Computed values

1. tetragonal Co1 Fe1 Nb10 in I4/mmm, No. 139: WC (remark: doubtful: it includes the strain energy of another functional's geometry) Nb5Fe–Nb5Co mixing energy (P4/mmm endmembers as reference) 6.914 meV atom⁻¹